DFT results

formula & case & functional & remark & mean adsorption energy per N atom, N taken from gaseous NH3 minus 3/2 H2, negative if exothermic [eV] \\
\hline
layer of N adatoms on Cu(100) & 10.2 at./nm² of N & r2SCAN+rVV10 on rescaled rev-vdW-DF2 geometries & the same calculation in rev-vdW-DF2 missed its lab check on pure metals; metastable, as a structure with two adatoms bonded lies lower & 2.03 \\
a layer of atomic N on the stepped Mo(321) surface & 5.4 N atoms/nm² & rev-vdW-DF2 & this method missed its lab check on pure metals & -0.98 \\
layer of atomically adsorbed N on the Si-terminated ZrSi2(021) face & axes c < a < b, 4.9 N atoms/nm² & RPBE on rescaled rev-vdW-DF2 geometries & the same calculation in rev-vdW-DF2 missed its lab check on pure metals & 0.34 \\
a layer of atomic N on the Si-terminated TaSi2(10-12) surface & 4.9 N atoms/nm² & rev-vdW-DF2 & this method missed its lab check on pure metals & -0.31 \\
layer of N adatoms on Ru(10-11) & 4.5 at./nm² of N & rev-vdW-DF2 & this method missed its lab check on pure metals & -0.18 \\